Relaxed structures from a DFT study of interstitial He at the ⟨100⟩ edge dislocation in Mo (Im-3m)

They can include metastable forms and reference structures, such as a clean host or a free molecule. Learned potentials proposed many of the starting structures, and made any amorphous part.

The defect in the dipole's cell (HeMo588), relaxed in PBEsol with the first 384 atoms held:
589
Lattice="33.1361 0 0 0.0801 30.9729 2.2131 0 0 8.8525" pbc="T T T"
Mo 2.434 0.115 2.214
Mo 5.752 0.269 2.214
Mo 12.323 0.321 2.215
Mo 9.05 0.395 2.215
Mo 30.522 2.029 2.214
Mo 0.67 2.172 2.214
Mo 3.99 2.324 2.214
Mo 14.122 2.3 2.215
Mo 7.349 2.524 2.214
Mo 10.694 2.629 2.215
Mo 22.416 4.029 2.215
Mo 25.617 4.036 2.215
Mo 19.206 4.133 2.215
Mo 28.83 4.128 2.214
Mo 15.973 4.303 2.215
Mo 32.056 4.253 2.214
Mo 2.166 4.386 2.214
Mo 5.458 4.538 2.214
Mo 12.685 4.525 2.216
Mo 8.857 4.796 2.215
Mo 24.039 6.228 2.215
Mo 20.884 6.273 2.215
Mo 27.196 6.273 2.215
Mo 17.724 6.394 2.215
Mo 30.359 6.372 2.214
Mo 0.39 6.494 2.215
Mo 3.573 6.622 2.215
Mo 11.289 6.626 2.218
Mo 14.548 6.554 2.215
Mo 6.757 6.777 2.215
Mo 19.416 8.543 2.215
Mo 22.511 8.459 2.215
Mo 25.614 8.457 2.215
Mo 28.721 8.528 2.214
Mo 31.82 8.642 2.214
Mo 16.344 8.687 2.215
Mo 1.76 8.773 2.214
Mo 13.34 8.846 2.216
Mo 4.787 8.926 2.214
Mo 7.712 9.121 2.216
Mo 10.466 9.086 2.216
Mo 21.018 10.728 2.215
Mo 24.078 10.677 2.214
Mo 27.144 10.715 2.214
Mo 30.202 10.817 2.214
Mo 17.98 10.856 2.215
Mo 0.104 10.951 2.214
Mo 14.979 11.032 2.215
Mo 3.113 11.105 2.214
Mo 12.019 11.245 2.215
Mo 6.087 11.284 2.215
Mo 9.059 11.44 2.216
Mo 22.566 12.93 2.214
Mo 25.606 12.921 2.214
Mo 19.54 13.039 2.215
Mo 28.644 13.005 2.214
Mo 31.664 13.139 2.214
Mo 16.539 13.212 2.215
Mo 1.531 13.295 2.214
Mo 13.554 13.409 2.215
Mo 4.524 13.46 2.214
Mo 7.526 13.598 2.215
Mo 10.556 13.59 2.215
Mo 30.127 15.33 2.214
Mo 33.128 15.487 2.214
Mo 2.993 15.645 2.214
Mo 15.066 15.583 2.214
Mo 6.005 15.781 2.215
Mo 9.036 15.83 2.215
Mo 12.066 15.757 2.214
Mo 1.456 17.835 2.215
Mo 13.58 17.935 2.214
Mo 4.477 17.969 2.215
Mo 10.555 18.044 2.214
Mo 7.514 18.054 2.215
Mo 2.918 20.157 2.215
Mo 12.102 20.246 2.214
Mo 5.977 20.26 2.215
Mo 9.043 20.297 2.214
Mo 1.3 22.333 2.214
Mo 4.4 22.446 2.214
Mo 7.506 22.517 2.214
Mo 10.61 22.515 2.213
Mo 2.761 24.602 2.214
Mo 5.925 24.702 2.214
Mo 9.081 24.747 2.214
Mo 12.236 24.702 2.214
Mo 1.064 26.721 2.214
Mo 4.29 26.847 2.214
Mo 7.504 26.938 2.214
Mo 10.705 26.945 2.214
Mo 2.599 28.945 2.214
Mo 5.874 29.08 2.214
Mo 12.366 29.101 2.214
Mo 9.124 29.161 2.214
Mo 0.778 0.038 4.427
Mo 4.091 0.192 4.427
Mo 13.983 0.196 4.428
Mo 7.407 0.346 4.428
Mo 10.68 0.395 4.428
Mo 32.161 2.1 4.427
Mo 2.322 2.247 4.427
Mo 15.801 2.174 4.428
Mo 5.661 2.414 4.427
Mo 12.339 2.514 4.428
Mo 9 2.595 4.428
Mo 24.013 4.018 4.428
Mo 20.811 4.069 4.428
Mo 27.222 4.077 4.428
Mo 17.583 4.215 4.428
Mo 30.44 4.188 4.428
Mo 0.538 4.319 4.428
Mo 14.342 4.405 4.428
Mo 3.791 4.456 4.427
Mo 7.144 4.661 4.428
Mo 10.455 4.899 4.429
Mo 22.459 6.238 4.428
Mo 25.615 6.241 4.428
Mo 19.301 6.326 4.428
Mo 28.774 6.317 4.427
Mo 31.938 6.432 4.428
Mo 16.128 6.475 4.428
Mo 1.97 6.557 4.427
Mo 12.932 6.615 4.43
Mo 5.148 6.69 4.428
Mo 8.415 6.878 4.427
Mo 24.06 8.447 4.428
Mo 20.96 8.493 4.428
Mo 27.167 8.486 4.428
Mo 17.872 8.609 4.428
Mo 30.271 8.582 4.427
Mo 0.225 8.705 4.427
Mo 3.281 8.844 4.428
Mo 14.824 8.769 4.429
Mo 11.86 8.926 4.429
Mo 6.259 9.002 4.428
Mo 9.098 9.301 4.43
Mo 22.546 10.692 4.428
Mo 25.611 10.685 4.427
Mo 19.496 10.786 4.428
Mo 28.675 10.76 4.427
Mo 16.474 10.94 4.428
Mo 31.725 10.88 4.427
Mo 1.613 11.026 4.427
Mo 13.495 11.123 4.428
Mo 4.602 11.191 4.428
Mo 7.555 11.398 4.428
Mo 10.557 11.389 4.429
Mo 24.086 12.912 4.427
Mo 21.05 12.973 4.428
Mo 27.127 12.953 4.427
Mo 18.036 13.118 4.428
Mo 30.156 13.068 4.427
Mo 0.031 13.216 4.427
Mo 15.046 13.31 4.428
Mo 3.028 13.378 4.427
Mo 6.022 13.54 4.428
Mo 12.062 13.508 4.428
Mo 9.043 13.622 4.428
Mo 31.628 15.407 4.428
Mo 16.56 15.487 4.427
Mo 1.492 15.567 4.427
Mo 4.498 15.715 4.428
Mo 13.567 15.676 4.427
Mo 7.518 15.821 4.428
Mo 10.553 15.811 4.428
Mo 33.089 17.759 4.428
Mo 2.965 17.906 4.428
Mo 5.994 18.022 4.428
Mo 12.071 18.002 4.427
Mo 9.035 18.062 4.428
Mo 1.396 20.094 4.428
Mo 4.446 20.214 4.428
Mo 7.51 20.289 4.427
Mo 10.575 20.283 4.427
Mo 2.85 22.392 4.428
Mo 5.954 22.488 4.427
Mo 9.06 22.527 4.427
Mo 12.161 22.481 4.427
Mo 1.182 24.542 4.427
Mo 4.346 24.657 4.427
Mo 7.506 24.734 4.427
Mo 10.661 24.736 4.427
Mo 2.68 26.786 4.427
Mo 5.898 26.898 4.427
Mo 12.31 26.905 4.427
Mo 9.107 26.956 4.427
Mo 0.96 28.874 4.427
Mo 4.24 29.016 4.427
Mo 7.503 29.132 4.427
Mo 10.745 29.151 4.428
Mo 32.342 30.936 4.427
Mo 2.434 0.115 6.641
Mo 5.753 0.269 6.64
Mo 12.323 0.321 6.641
Mo 9.05 0.395 6.641
Mo 30.522 2.029 6.641
Mo 0.67 2.172 6.641
Mo 3.99 2.324 6.64
Mo 14.122 2.3 6.641
Mo 7.349 2.524 6.641
Mo 10.694 2.629 6.641
Mo 22.416 4.029 6.641
Mo 25.617 4.036 6.641
Mo 19.206 4.133 6.641
Mo 28.83 4.128 6.641
Mo 15.973 4.303 6.641
Mo 32.056 4.253 6.641
Mo 2.166 4.386 6.641
Mo 5.458 4.538 6.64
Mo 12.685 4.525 6.642
Mo 8.857 4.797 6.641
Mo 24.039 6.228 6.641
Mo 20.884 6.273 6.641
Mo 27.196 6.273 6.641
Mo 17.724 6.394 6.641
Mo 30.359 6.372 6.64
Mo 0.39 6.494 6.641
Mo 3.573 6.622 6.641
Mo 11.289 6.626 6.643
Mo 14.548 6.554 6.642
Mo 6.757 6.777 6.641
Mo 19.416 8.543 6.641
Mo 22.511 8.459 6.641
Mo 25.614 8.457 6.641
Mo 28.721 8.528 6.641
Mo 31.82 8.642 6.64
Mo 16.344 8.687 6.642
Mo 1.76 8.773 6.64
Mo 13.34 8.846 6.643
Mo 4.787 8.926 6.641
Mo 7.712 9.121 6.642
Mo 10.466 9.086 6.643
Mo 21.018 10.728 6.641
Mo 24.078 10.677 6.641
Mo 27.144 10.715 6.64
Mo 30.202 10.817 6.64
Mo 17.98 10.856 6.641
Mo 0.104 10.951 6.64
Mo 14.979 11.032 6.641
Mo 3.113 11.105 6.64
Mo 12.019 11.245 6.641
Mo 6.087 11.284 6.641
Mo 9.059 11.44 6.642
Mo 22.566 12.93 6.641
Mo 25.606 12.921 6.64
Mo 19.54 13.039 6.641
Mo 28.644 13.005 6.64
Mo 31.664 13.139 6.64
Mo 16.539 13.212 6.641
Mo 1.531 13.295 6.64
Mo 13.554 13.409 6.641
Mo 4.524 13.46 6.64
Mo 7.526 13.598 6.641
Mo 10.556 13.59 6.641
Mo 30.127 15.33 6.64
Mo 33.128 15.487 6.64
Mo 2.993 15.645 6.641
Mo 15.066 15.583 6.64
Mo 6.005 15.781 6.641
Mo 9.036 15.83 6.641
Mo 12.066 15.757 6.641
Mo 1.456 17.835 6.641
Mo 13.58 17.935 6.64
Mo 4.477 17.969 6.641
Mo 10.555 18.044 6.64
Mo 7.514 18.054 6.641
Mo 2.918 20.157 6.641
Mo 12.102 20.246 6.64
Mo 5.977 20.26 6.641
Mo 9.043 20.297 6.64
Mo 1.3 22.333 6.641
Mo 4.4 22.446 6.641
Mo 7.506 22.517 6.64
Mo 10.61 22.515 6.64
Mo 2.761 24.602 6.641
Mo 5.925 24.702 6.64
Mo 9.081 24.747 6.64
Mo 12.236 24.702 6.64
Mo 1.064 26.721 6.64
Mo 4.29 26.847 6.64
Mo 7.504 26.938 6.64
Mo 10.705 26.945 6.64
Mo 2.599 28.945 6.64
Mo 5.874 29.08 6.64
Mo 12.366 29.101 6.641
Mo 9.124 29.161 6.64
Mo 0.778 0.038 8.854
Mo 4.091 0.192 8.854
Mo 13.983 0.196 8.854
Mo 7.407 0.346 8.854
Mo 10.68 0.395 8.855
Mo 32.161 2.1 8.854
Mo 2.322 2.247 8.854
Mo 15.801 2.174 8.855
Mo 5.661 2.414 8.854
Mo 12.339 2.514 8.855
Mo 9 2.595 8.855
Mo 24.013 4.018 8.855
Mo 20.811 4.069 8.854
Mo 27.222 4.077 8.854
Mo 17.583 4.215 8.854
Mo 30.44 4.188 8.854
Mo 0.538 4.319 8.854
Mo 14.341 4.405 8.855
Mo 3.791 4.456 8.854
Mo 7.144 4.661 8.855
Mo 10.456 4.897 8.856
Mo 22.459 6.238 8.855
Mo 25.615 6.241 8.855
Mo 19.301 6.326 8.855
Mo 28.774 6.317 8.854
Mo 31.938 6.432 8.855
Mo 16.128 6.475 8.855
Mo 1.97 6.557 8.854
Mo 12.932 6.615 8.857
Mo 5.148 6.69 8.855
Mo 8.415 6.878 8.854
Mo 24.06 8.447 8.855
Mo 20.96 8.493 8.855
Mo 27.167 8.486 8.854
Mo 17.872 8.609 8.855
Mo 30.271 8.582 8.854
Mo 0.225 8.705 8.854
Mo 3.281 8.844 8.854
Mo 14.824 8.769 8.856
Mo 11.86 8.926 8.856
Mo 6.259 9.002 8.855
Mo 9.098 9.301 8.856
Mo 22.546 10.692 8.854
Mo 25.611 10.685 8.854
Mo 19.496 10.786 8.855
Mo 28.675 10.76 8.854
Mo 16.474 10.94 8.855
Mo 31.725 10.88 8.854
Mo 1.613 11.026 8.854
Mo 13.495 11.123 8.855
Mo 4.602 11.192 8.854
Mo 7.555 11.398 8.854
Mo 10.557 11.389 8.855
Mo 24.086 12.912 8.854
Mo 21.05 12.973 8.854
Mo 27.127 12.953 8.854
Mo 18.036 13.118 8.855
Mo 30.156 13.068 8.854
Mo 0.031 13.216 8.854
Mo 15.046 13.31 8.855
Mo 3.028 13.378 8.854
Mo 6.022 13.54 8.855
Mo 12.062 13.508 8.855
Mo 9.043 13.622 8.855
Mo 31.628 15.407 8.854
Mo 16.56 15.487 8.854
Mo 1.492 15.567 8.854
Mo 4.498 15.715 8.855
Mo 13.567 15.676 8.854
Mo 7.518 15.821 8.855
Mo 10.553 15.811 8.854
Mo 33.089 17.759 8.855
Mo 2.965 17.906 8.854
Mo 5.994 18.022 8.855
Mo 12.071 18.002 8.854
Mo 9.035 18.062 8.854
Mo 1.396 20.094 8.855
Mo 4.446 20.214 8.854
Mo 7.51 20.289 8.854
Mo 10.575 20.283 8.854
Mo 2.85 22.392 8.854
Mo 5.954 22.488 8.854
Mo 9.06 22.527 8.854
Mo 12.161 22.481 8.854
Mo 1.182 24.542 8.854
Mo 4.346 24.657 8.854
Mo 7.506 24.734 8.854
Mo 10.661 24.736 8.853
Mo 2.68 26.786 8.854
Mo 5.898 26.898 8.854
Mo 12.31 26.905 8.854
Mo 9.107 26.956 8.854
Mo 0.96 28.874 8.854
Mo 4.24 29.016 8.854
Mo 7.503 29.132 8.854
Mo 10.745 29.151 8.854
Mo 32.342 30.936 8.854
Mo 15.677 0.064 2.215
Mo 23.998 1.818 2.215
Mo 20.753 1.877 2.214
Mo 27.247 1.896 2.213
Mo 17.47 2.064 2.215
Mo 24.085 15.143 2.214
Mo 21.055 15.215 2.214
Mo 27.115 15.194 2.213
Mo 18.054 15.388 2.214
Mo 22.564 17.378 2.213
Mo 25.594 17.38 2.214
Mo 28.596 17.513 2.214
Mo 19.564 17.559 2.214
Mo 31.589 17.679 2.215
Mo 16.579 17.76 2.214
Mo 24.061 19.541 2.213
Mo 21.097 19.72 2.214
Mo 27.037 19.687 2.213
Mo 18.134 19.938 2.214
Mo 30.009 19.869 2.214
Mo 33.017 20.022 2.215
Mo 15.137 20.117 2.214
Mo 25.414 21.836 2.213
Mo 22.66 21.882 2.213
Mo 28.34 22.045 2.214
Mo 19.774 22.124 2.212
Mo 31.364 22.199 2.214
Mo 16.77 22.286 2.214
Mo 13.702 22.431 2.214
Mo 26.384 24.196 2.212
Mo 21.815 24.327 2.21
Mo 29.56 24.35 2.213
Mo 18.566 24.421 2.214
Mo 32.734 24.48 2.214
Mo 15.392 24.581 2.214
Mo 24.211 26.199 2.215
Mo 20.442 26.447 2.212
Mo 27.678 26.444 2.213
Mo 30.962 26.59 2.214
Mo 17.149 26.673 2.214
Mo 13.915 26.842 2.214
Mo 22.427 28.369 2.213
Mo 25.768 28.453 2.213
Mo 19.001 28.674 2.214
Mo 29.139 28.656 2.214
Mo 32.452 28.804 2.214
Mo 15.65 28.912 2.214
Mo 24.073 30.59 2.214
Mo 20.794 30.66 2.213
Mo 27.37 30.707 2.214
Mo 17.443 30.912 2.214
Mo 30.688 30.861 2.214
Mo 24.795 24.104 4.33
Mo 22.375 1.828 4.427
Mo 25.617 1.845 4.427
Mo 19.115 1.962 4.427
Mo 28.881 1.959 4.428
Mo 22.568 15.161 4.427
Mo 25.603 15.153 4.425
Mo 19.553 15.292 4.426
Mo 28.623 15.259 4.427
Mo 24.079 17.351 4.425
Mo 27.098 17.435 4.426
Mo 21.056 17.458 4.427
Mo 30.093 17.596 4.427
Mo 18.072 17.658 4.425
Mo 15.083 17.855 4.427
Mo 22.564 19.571 4.418
Mo 25.562 19.585 4.43
Mo 19.618 19.839 4.425
Mo 28.52 19.78 4.426
Mo 31.51 19.947 4.428
Mo 16.641 20.03 4.426
Mo 13.622 20.188 4.427
Mo 24.018 21.695 4.439
Mo 21.243 22.019 4.412
Mo 26.869 21.97 4.427
Mo 29.846 22.129 4.428
Mo 18.285 22.201 4.426
Mo 32.898 22.268 4.427
Mo 15.244 22.365 4.426
Mo 27.998 24.284 4.428
Mo 20.176 24.35 4.426
Mo 31.16 24.417 4.426
Mo 16.988 24.499 4.425
Mo 13.819 24.649 4.426
Mo 22.622 26.138 4.415
Mo 26.006 26.324 4.423
Mo 29.34 26.522 4.428
Mo 18.781 26.57 4.428
Mo 32.587 26.656 4.427
Mo 15.537 26.761 4.427
Mo 24.111 28.389 4.418
Mo 20.781 28.469 4.427
Mo 27.466 28.566 4.426
Mo 30.804 28.73 4.428
Mo 17.318 28.802 4.426
Mo 14.005 29.014 4.428
Mo 22.44 30.591 4.425
Mo 25.716 30.631 4.428
Mo 19.136 30.78 4.426
Mo 29.031 30.785 4.427
Mo 15.677 0.064 6.641
Mo 23.998 1.817 6.64
Mo 20.753 1.877 6.64
Mo 27.247 1.896 6.642
Mo 17.47 2.064 6.641
Mo 24.086 15.142 6.64
Mo 21.055 15.212 6.64
Mo 27.116 15.194 6.64
Mo 18.055 15.389 6.641
Mo 22.565 17.376 6.64
Mo 25.595 17.375 6.64
Mo 19.558 17.548 6.64
Mo 28.597 17.515 6.641
Mo 31.589 17.678 6.641
Mo 16.577 17.761 6.64
Mo 24.068 19.52 6.639
Mo 21.086 19.693 6.64
Mo 27.034 19.695 6.639
Mo 18.133 19.935 6.64
Mo 30.009 19.867 6.64
Mo 33.017 20.022 6.641
Mo 15.135 20.117 6.64
Mo 22.595 21.741 6.639
Mo 25.406 21.861 6.639
Mo 28.341 22.044 6.64
Mo 19.755 22.12 6.639
Mo 31.365 22.2 6.641
Mo 16.764 22.286 6.64
Mo 13.701 22.431 6.64
He 23.48 24.003 6.639
Mo 26.408 24.196 6.639
Mo 21.675 24.269 6.64
Mo 18.544 24.421 6.64
Mo 29.562 24.351 6.64
Mo 32.732 24.48 6.64
Mo 15.388 24.581 6.64
Mo 24.321 26.231 6.638
Mo 27.678 26.442 6.64
Mo 20.426 26.455 6.64
Mo 30.96 26.589 6.64
Mo 17.144 26.675 6.64
Mo 13.913 26.842 6.64
Mo 22.433 28.366 6.64
Mo 25.765 28.452 6.64
Mo 18.995 28.678 6.64
Mo 29.137 28.655 6.64
Mo 32.453 28.803 6.64
Mo 15.649 28.912 6.641
Mo 24.07 30.585 6.64
Mo 20.793 30.657 6.64
Mo 27.375 30.71 6.64
Mo 17.442 30.913 6.64
Mo 30.689 30.861 6.64
Mo 25.562 19.585 8.85
Mo 24.018 21.696 8.838
Mo 22.375 1.829 8.853
Mo 25.618 1.844 8.854
Mo 19.115 1.962 8.853
Mo 28.881 1.96 8.854
Mo 22.568 15.161 8.854
Mo 25.603 15.153 8.854
Mo 19.553 15.292 8.856
Mo 28.623 15.259 8.853
Mo 24.079 17.351 8.855
Mo 27.098 17.435 8.853
Mo 21.056 17.458 8.853
Mo 30.093 17.596 8.855
Mo 18.072 17.659 8.855
Mo 15.083 17.855 8.854
Mo 22.564 19.57 8.861
Mo 19.618 19.839 8.855
Mo 28.52 19.78 8.854
Mo 31.51 19.947 8.853
Mo 16.641 20.03 8.854
Mo 13.622 20.188 8.853
Mo 21.244 22.02 8.867
Mo 26.869 21.97 8.851
Mo 29.845 22.129 8.852
Mo 18.285 22.201 8.853
Mo 32.898 22.268 8.855
Mo 15.243 22.365 8.854
Mo 24.793 24.105 8.95
Mo 20.174 24.35 8.851
Mo 27.998 24.283 8.851
Mo 31.16 24.417 8.855
Mo 16.987 24.499 8.855
Mo 13.819 24.649 8.854
Mo 22.626 26.135 8.863
Mo 26.007 26.325 8.856
Mo 29.34 26.522 8.853
Mo 18.781 26.57 8.851
Mo 32.587 26.656 8.854
Mo 15.537 26.761 8.854
Mo 24.11 28.389 8.861
Mo 20.783 28.469 8.851
Mo 27.466 28.567 8.855
Mo 30.804 28.73 8.853
Mo 17.318 28.802 8.854
Mo 14.005 29.014 8.854
Mo 22.44 30.591 8.854
Mo 25.716 30.631 8.852
Mo 19.136 30.78 8.854
Mo 29.031 30.785 8.854
